Computed values

PBEsol gives ZnAuLaCa(110) [F-43m] (10.3 Å film) a surface energy of 0.8 J/m².

PET-OMat-S (machine-learned potential) predicts that GaAu$_{2}$Y$_{3}$ [P4/mmm] has an elastic constant C44 of 36.72 GPa, a Poisson's ratio (Hill average) of 0.320, a longitudinal speed of sound in a polycrystal of 3.631 km/s, a transverse speed of sound in a polycrystal of 1.867 km/s and an elastic Debye temperature of 218.2 K.

r²SCAN+SOC gives HgCu$_{2}$SiSeTe$_{3}$(010) [Cm] (8.5 Å film) (remark: doubtful: the cells may differ in a second way, such as a distortion that only some of them made, so their differences needn't come from the stated change) an electron affinity of 4.2 eV.

HSE06 gives Co incorporated on the In sublattice in B1 indium nitride (1 in 16) a calculated widest gap near the Fermi level of 1.163 eV and a calculated gap between filled and empty levels of 1.163 eV. In experiments on undoped InN (phase not stated), the band gap is 0.7 eV (typical value).